According to r2SCAN, the (01-15) surface of InAl3O6 (R3) has a surface energy per unit area of 1.8 J/m². According to r2SCAN+rVV10, the (0001) face of Cu$_4$Sn$_3$Sb (P3m1, no. 156) has a surface energy per unit area of 0.4 J/m². According to r2SCAN+rVV10, the (21-34) surface of Sn2TeSe (R3m) has a surface energy per unit area of 0.4 J/m². According to r2SCAN, the (0001) surface of Ba13Au14Bi14 (P-3) has a surface energy per unit area of 0.6 J/m². According to r2SCAN, the (110) face of PdCu$_3$N (Pm-3m, no. 221) has a surface energy per unit area of 1.7 J/m². According to r2SCAN+rVV10, the (11-20) face of Si$_5$C$_5$H$_2$ (P3m1, no. 156) has a surface energy per unit area of 2.8 J/m². At the r2SCAN level, the (010) face of Rb$_2$Ir$_3$Ge$_2$As (Cmcm, no. 63) shows a surface energy per unit area of 0.2 J/m². According to RPBE, the (110) face of NiB (Cmcm, no. 63) (no spin) has a surface energy per unit area of 1.6 J/m². According to r2SCAN+rVV10, the (10-11) face of Tl$_4$AlBr$_3$Cl$_4$ (P6$_3$, no. 173) has a surface energy per unit area of 0.2 J/m². According to r2SCAN, the (20-1) face of Ca$_{13}$Pb$_2$Ti$_{15}$Tc$_2$O$_{48}$ (P1, no. 1) (remark: may be polar) has a surface energy per unit area of 1.1 J/m². At the r2SCAN+rVV10 level, the (100) face of CrMnSi$_2$ (P2$_1$, no. 4) shows a surface energy per unit area of 2.2 J/m². At the r2SCAN level, the (101) face of CaIr$_2$Al$_2$ (I4/mmm, no. 139) shows a surface energy per unit area of 1.5 J/m².